First-principles data

We ran rev-vdW-DF2 on CF3C(O)O_ads on iridium (100) (remark: this method missed its lab check) and found that its formation energy (against H2O(g), CH4(g), HF(g) and H2(g)) is 3.63 eV.

We ran G0W0@ωB97X-D3(BJ)//ωB97X-D3(BJ) on gaseous InF3(NHMe2) (name: (dimethylamine)trifluoroindium) and found that its binding energy of occupied level 1 (counted from the highest, with levels of like energy grouped) is 12.1 eV.

When an O atom (bonded to 1 In, 2 Ga and 1 Zn; to 1 In, 1 Ga and 1 Zn without the defect; 3.76 Å from the defect) at an O vacancy (charge +2; the missing O was bonded to 1 In, 1 Ga and 2 Zn; nearest metals Zn at 2.6 Å, In at 2.6 Å, Ga at 2.7 Å, Zn at 2.8 Å and Ga at 3.2 Å) in a-InGaZnO (In:Ga:Zn = 1:1:4) is calculated with LAK on r2SCAN geometries (remark: such values missed their lab check; a learned potential made the glass), the quadrupole coupling C_Q of ¹⁷O is -2.42 MHz.

When an O atom (bonded to 2 Ga and 1 Zn at 1.83 to 1.91 Å) in Ga-Zn-O in the amorphous phase (Ga:Zn at. ratio 2:1) (non-defective cell, melt-quench realization 6) is calculated with r2SCAN with semicore states (remark: such values missed their lab check; a learned potential made the glass), the quadrupole coupling C_Q of ¹⁷O is 5.46 MHz.

When the aqueous oxidation of the Ge-Si bond of Ge(SiH3)2(OH)-SiH3 (a cluster model of SiGe) by H2O2 with HCl (3 further explicit waters, etchant at 1 mol/L, its parts already together, multistep oxidation) is calculated with r2SCAN-D4/SMD//B3LYP-D4 (remark: this method missed its lab check), the Gibbs energy of the product complex relative to the separated reactants (25 °C) is -436.3 kJ/mol.

When a P atom (in a molecule with no bond to the surface; bonded to 4 O) of intact adsorbed PO(OMe)3 on hydroxylated α-cristobalite SiO2(101) (single silanols, 4.9 OH/nm²) (adsorbed at a surface density of 0.61 × 10¹⁴ per cm²) is calculated with r2SCAN ΔSCF on r2SCAN+rVV10 geometries (remark: its lab check passed, but had no case like this), the core-level P 2p3/2 binding energy (from the vacuum level of the adsorbate-free surface, calibrated to one measured line) is 140.20 eV.

We ran binary-encounter-Bethe (BEB) theory on Hartree-Fock orbitals with an ωB97M-V threshold on gaseous Zn(NEtMe) (name: (ethylmethylamido)zinc) (remark: not checked against measurements) and found that its electron-impact ionization rate coefficient (Maxwellian electrons, kT = 2 eV) is 9.3e-16 m³/s and its electron-impact ionization rate coefficient (Maxwellian electrons, kT = 3 eV) is 5e-15 m³/s.

When the reaction GeCl4(g) + H* → GeCl3* + HCl(g) (exchange with a surface group; the two bonds swap partners) at a surface Si atom on H-covered Si(111) (1.15 nm² cell) is calculated with transition-state theory on HSE06-D3(BJ)//r2SCAN+rVV10 with a CCSD(T) cluster correction (remark: not checked against measurements), the log10 of the rate constant of crossing the barrier in s⁻¹ (from the adsorbed state, 800 °C) is 1.7 and the log10 of the rate constant of crossing the barrier in s⁻¹ (from the adsorbed state, 1000 °C) is 3.6.